First-principles data

β-Si$_3$N$_4$, manganese dopant on a silicon site, most favourable atomic arrangement for each defect charge; DFT-HSE06 (remark: the supercell may bias an open shell's anisotropy; not checked against measurements); (-1/-2) charge transition level above the VBM at -1.5% hydrostatic volume change 3.012 eV; (-1/-2) charge transition level above the VBM at +1.5% hydrostatic volume change 2.811 eV; thermodynamic transition level ε(-1/-2) relative to the valence band maximum under -2% biaxial strain in the (001) plane 3.110 eV; thermodynamic transition level ε(-1/-2) relative to the valence band maximum under +2% biaxial strain in the (001) plane 2.690 eV; CTL (-1/-2) from the valence band edge at -1% strain, [100] uniaxial loading, most favourable orientation 2.944 eV; CTL (-1/-2) from the valence band edge at +1% strain, [100] uniaxial loading, most favourable orientation 2.878 eV
monoclinic HfO$_2$, mercury dopant on a hafnium site, most favourable atomic arrangement for each defect charge; DFT-HSE06 (remark: the supercell may bias an open shell's anisotropy; not checked against measurements); (-1/-2) charge transition level above the VBM at -1.5% hydrostatic volume change 1.467 eV; thermodynamic transition level ε(-1/-2) relative to the valence band maximum under -2% biaxial strain in the (001) plane 1.585 eV; ε(-1/-2) − E$_{VBM}$ under [100] uniaxial stress at -1% strain 1.452 eV; ε(-1/-2) − E$_{VBM}$ under [100] uniaxial stress at +1% strain 1.390 eV
4H-SiC, boron dopant on a carbon site, most favourable atomic arrangement for each defect charge; DFT-HSE06 (remark: not checked against measurements); (0/-1) charge transition level above the VBM at -1.5% hydrostatic volume change 0.682 eV; (0/-1) charge transition level above the VBM at +1.5% hydrostatic volume change 0.662 eV; thermodynamic transition level ε(0/-1) relative to the valence band maximum under -2% biaxial strain in the (001) plane 0.708 eV; thermodynamic transition level ε(0/-1) relative to the valence band maximum under +2% biaxial strain in the (001) plane 0.550 eV; CTL (0/-1) from the valence band edge at -1% strain, [100] uniaxial loading, most favourable orientation 0.687 eV; CTL (0/-1) from the valence band edge at +1% strain, [100] uniaxial loading, most favourable orientation 0.663 eV
cubic In$_2$O$_3$, oxygen interstitial, most favourable atomic arrangement for each defect charge; DFT-HSE06 (remark: the supercell may bias an open shell's anisotropy; not checked against measurements); (+1/0) charge transition level above the VBM at -1.5% hydrostatic volume change 1.003 eV; (+1/0) charge transition level above the VBM at +1.5% hydrostatic volume change 1.052 eV; ε(+1/0) − E$_{VBM}$ at -2% (001) biaxial strain, lowest-energy orientation 0.985 eV; ε(+1/0) − E$_{VBM}$ at +2% (001) biaxial strain, lowest-energy orientation 1.042 eV; CTL (+1/0) from the valence band edge at -1% strain, [110] uniaxial loading, most favourable orientation 1.021 eV; CTL (+1/0) from the valence band edge at +1% strain, [110] uniaxial loading, most favourable orientation 1.036 eV
zinc-blende BN, carbon dopant on a boron site, most favourable atomic arrangement for each defect charge; DFT-HSE06 (remark: not checked against measurements); (+1/-1) charge transition level above the VBM at -1.5% hydrostatic volume change 5.301 eV; (+1/-1) charge transition level above the VBM at +1.5% hydrostatic volume change 5.124 eV; ε(+1/-1) − E$_{VBM}$ at -2% (001) biaxial strain, lowest-energy orientation 5.224 eV; ε(+1/-1) − E$_{VBM}$ at +2% (001) biaxial strain, lowest-energy orientation 4.809 eV; CTL (+1/-1) from the valence band edge at -1% strain, [110] uniaxial loading, most favourable orientation 5.156 eV; CTL (+1/-1) from the valence band edge at +1% strain, [110] uniaxial loading, most favourable orientation 5.087 eV
θ-Al$_2$O$_3$, hydrogen interstitial paired with a fluorine dopant on an oxygen site, most favourable atomic arrangement for each defect charge; DFT-HSE06 (remark: not checked against measurements); (0/-2) charge transition level above the VBM at -1.5% hydrostatic volume change 6.591 eV; thermodynamic transition level ε(0/-2) relative to the valence band maximum under -2% biaxial strain in the (001) plane 6.668 eV; ε(0/-2) − E$_{VBM}$ under [100] uniaxial stress at -1% strain 6.556 eV; ε(0/-2) − E$_{VBM}$ under [100] uniaxial stress at +1% strain 6.535 eV
sinoite (Si$_2$N$_2$O), iron dopant on a silicon site, most favourable atomic arrangement for each defect charge; DFT-HSE06 (remark: the supercell may bias an open shell's anisotropy; not checked against measurements); (0/-1) charge transition level above the VBM at -1.5% hydrostatic volume change 1.177 eV; (0/-1) charge transition level above the VBM at +1.5% hydrostatic volume change 1.002 eV; thermodynamic transition level ε(0/-1) relative to the valence band maximum under -2% biaxial strain in the (001) plane 1.267 eV; thermodynamic transition level ε(0/-1) relative to the valence band maximum under +2% biaxial strain in the (001) plane 0.976 eV; ε(0/-1) − E$_{VBM}$ under [100] uniaxial stress at -1% strain 1.137 eV; ε(0/-1) − E$_{VBM}$ under [100] uniaxial stress at +1% strain 1.042 eV
wurtzite GaN, tungsten dopant on a gallium site, most favourable atomic arrangement for each defect charge; DFT-HSE06 (remark: not checked against measurements); (+3/+2) charge transition level above the VBM at -1.5% hydrostatic volume change 1.402 eV; (+3/+2) charge transition level above the VBM at +1.5% hydrostatic volume change 1.493 eV; thermodynamic transition level ε(+3/+2) relative to the valence band maximum under -2% biaxial strain in the (001) plane 1.301 eV; thermodynamic transition level ε(+3/+2) relative to the valence band maximum under +2% biaxial strain in the (001) plane 1.461 eV; CTL (+3/+2) from the valence band edge at -1% strain, [100] uniaxial loading, most favourable orientation 1.375 eV; CTL (+3/+2) from the valence band edge at +1% strain, [100] uniaxial loading, most favourable orientation 1.425 eV
w-AlN, lithium dopant on an aluminum site, most favourable atomic arrangement for each defect charge; DFT-HSE06 (remark: not checked against measurements); (0/-1) charge transition level above the VBM at -1.5% hydrostatic volume change 1.065 eV; (0/-1) charge transition level above the VBM at +1.5% hydrostatic volume change 1.098 eV; thermodynamic transition level ε(0/-1) relative to the valence band maximum under -2% biaxial strain in the (001) plane 1.303 eV; thermodynamic transition level ε(0/-1) relative to the valence band maximum under +2% biaxial strain in the (001) plane 0.879 eV; CTL (0/-1) from the valence band edge at -1% strain, [100] uniaxial loading, most favourable orientation 1.139 eV; CTL (0/-1) from the valence band edge at +1% strain, [100] uniaxial loading, most favourable orientation 1.064 eV
baddeleyite (ZrO$_2$), vacant oxygen site paired with an aluminum dopant on a zirconium site, most favourable atomic arrangement for each defect charge; DFT-HSE06 (remark: the supercell may bias an open shell's anisotropy; a doubtful electronic state; its two charges lie on unlike sites or axes; not checked against measurements); (0/-1) charge transition level above the VBM at -1.5% hydrostatic volume change 4.536 eV; (0/-1) charge transition level above the VBM at +1.5% hydrostatic volume change 4.594 eV; thermodynamic transition level ε(0/-1) relative to the valence band maximum under -2% biaxial strain in the (001) plane 4.569 eV; thermodynamic transition level ε(0/-1) relative to the valence band maximum under +2% biaxial strain in the (001) plane 4.553 eV; ε(0/-1) − E$_{VBM}$ under [100] uniaxial stress at -1% strain 4.587 eV; ε(0/-1) − E$_{VBM}$ under [100] uniaxial stress at +1% strain 4.532 eV
alpha-quartz SiO2 (P3221), Pt on Si's site, in its lowest form at each charge; DFT-HSE06 (remark: a doubtful state; the supercell may bias an open shell's anisotropy; depends on the cell's size; not checked against measurements); (0/-1) charge transition level above the VBM at -1.5% hydrostatic volume change 3.306 eV; (0/-1) charge transition level above the VBM at +1.5% hydrostatic volume change 3.226 eV; thermodynamic transition level ε(0/-1) relative to the valence band maximum under -2% biaxial strain in the (001) plane 3.356 eV; thermodynamic transition level ε(0/-1) relative to the valence band maximum under +2% biaxial strain in the (001) plane 3.155 eV; CTL (0/-1) from the valence band edge at -1% strain, [100] uniaxial loading, most favourable orientation 3.266 eV; CTL (0/-1) from the valence band edge at +1% strain, [100] uniaxial loading, most favourable orientation 3.220 eV
diamond cubic Si (Fd-3m), N on Si's site next to Zn on Si's site, in its lowest form at each charge; DFT-HSE06; (0/-1) charge transition level above the VBM at -1.5% hydrostatic volume change 0.275 eV; ε(0/-1) − E$_{VBM}$ at -2% (001) biaxial strain, lowest-energy orientation 0.289 eV; CTL (0/-1) from the valence band edge at -1% strain, [110] uniaxial loading, most favourable orientation 0.252 eV; CTL (0/-1) from the valence band edge at +1% strain, [110] uniaxial loading, most favourable orientation 0.219 eV
β-Ga$_2$O$_3$, nitrogen dopant on an oxygen site, most favourable atomic arrangement for each defect charge; DFT-HSE06 (remark: the supercell may bias an open shell's anisotropy; its two charges lie on unlike sites or axes; not checked against measurements); (0/-1) charge transition level above the VBM at -1.5% hydrostatic volume change 2.503 eV; (0/-1) charge transition level above the VBM at +1.5% hydrostatic volume change 2.447 eV; thermodynamic transition level ε(0/-1) relative to the valence band maximum under -2% biaxial strain in the (001) plane 2.494 eV; thermodynamic transition level ε(0/-1) relative to the valence band maximum under +2% biaxial strain in the (001) plane 2.378 eV; ε(0/-1) − E$_{VBM}$ under [100] uniaxial stress at -1% strain 2.487 eV; ε(0/-1) − E$_{VBM}$ under [100] uniaxial stress at +1% strain 2.461 eV
argutite (GeO$_2$), nitrogen dopant on an oxygen site, most favourable atomic arrangement for each defect charge; DFT-HSE06 (remark: the supercell may bias an open shell's anisotropy; not checked against measurements); (0/-1) charge transition level above the VBM at -1.5% hydrostatic volume change 2.262 eV; (0/-1) charge transition level above the VBM at +1.5% hydrostatic volume change 2.222 eV; thermodynamic transition level ε(0/-1) relative to the valence band maximum under -2% biaxial strain in the (001) plane 2.286 eV; thermodynamic transition level ε(0/-1) relative to the valence band maximum under +2% biaxial strain in the (001) plane 2.183 eV; ε(0/-1) − E$_{VBM}$ under [100] uniaxial stress at -1% strain 2.256 eV; ε(0/-1) − E$_{VBM}$ under [100] uniaxial stress at +1% strain 2.242 eV
ZrHfO$_4$ (Pc), hydrogen interstitial paired with a titanium dopant on a hafnium site, ordered alloy, ground-state structure in each charge state; DFT-HSE06 (remark: the supercell may bias an open shell's anisotropy; not checked against measurements); (+1/0) charge transition level above the VBM at -1.5% hydrostatic volume change 3.426 eV; (+1/0) charge transition level above the VBM at +1.5% hydrostatic volume change 3.310 eV; thermodynamic transition level ε(+1/0) relative to the valence band maximum under -2% biaxial strain in the (001) plane 3.455 eV; thermodynamic transition level ε(+1/0) relative to the valence band maximum under +2% biaxial strain in the (001) plane 3.352 eV; ε(+1/0) − E$_{VBM}$ under [100] uniaxial stress at -1% strain 3.348 eV; ε(+1/0) − E$_{VBM}$ under [100] uniaxial stress at +1% strain 3.380 eV
InGaZnO4 (P2/m), interstitial H next to interstitial O, with its cations ordered, in its lowest form at each charge; DFT-HSE06 (remark: not checked against measurements); (+1/-1) charge transition level above the VBM at -1.5% hydrostatic volume change 1.997 eV; (+1/-1) charge transition level above the VBM at +1.5% hydrostatic volume change 2.038 eV; thermodynamic transition level ε(+1/-1) relative to the valence band maximum under +2% biaxial strain in the (001) plane 1.763 eV; ε(+1/-1) − E$_{VBM}$ under [100] uniaxial stress at -1% strain 2.035 eV; ε(+1/-1) − E$_{VBM}$ under [100] uniaxial stress at +1% strain 2.006 eV